Calculated properties

| Formula | Space group | Method | Density of states within about 0.4 eV of the Fermi energy [states/eV per atom] |
|---|---|---|---|
| WTiO4 | P-421m | LAK | 0.471 |